Computed values

In<sub>3</sub>Al<sub>2</sub>GaSe<sub>6</sub>, nanosheet by HSE06@PBE (remark: doubtful) => CBM depth below vacuum 3.60 eV
GeSi<sub>9</sub>C<sub>2</sub> (Cm, No. 8), Al-for-Si substitution (site 4 of 9), 1 in 18 by GGA-PBEsol (remark: doubtful: it relaxed to a cell whose proportions differ from the given one's by over 8%) => DOS near E<sub>F</sub> (about ±0.4 eV) 0.171 states/eV per atom
Si<sub>5</sub>Ge<sub>4</sub>Sn (Imm2, No. 44), C-for-Ge substitution (next to 4 Ge), 1 in 20 by r²SCAN => cell parameter a 3.949 Å, b lattice parameter 3.953 Å, lattice parameter c 28.10 Å, ⟨d⟩ from the doped site to its 4 NNs 2.080 Å, change in cell volume per atom -2.334 %
6R-lead iodide (R-3m, No. 166), nanosheet, 2 layers by PBE+D3(BJ) => avg. NN distance r<sub>NN</sub> 3.242 Å, height difference Δz between the highest and lowest atoms 10.87 Å, average spacing between neighboring layers 7.067 Å